First-principles data

Formula & Symmetry & Functional & Calculated band gap [eV] \\
\hline
W₂Ba₃O₉ & R-3c & DFT (LDA) & 3.38 \\